Computed values

compound  space group  functional  result
thiospinel CuTi2S4  Fd-3m  r2SCAN  formation energy -1.36 eV per atom
Ag3InHfO5  P21/m  r2SCAN  volume 17.7 Å³ per atom